Computed values

| formula | case | theory | result |
|---|---|---|---|
| TiSi | (010) thin film, ca. 8 Å thick, outermost titanium exchanged for zirconium | PBE | mean distance to the nearest neighbour 2.648 Å; height between the outermost atoms 7.000 Å; distance from a replaced site to the nearest atom of the rest of the film 2.663 Å |
| marcasite-type NiAs₂(100) surface | slab thickness = 7.0 Å | LDA | mean distance to the nearest neighbour 2.254 Å; distance between the film's outermost nuclei 6.521 Å; shortest distance between two atoms 2.225 Å |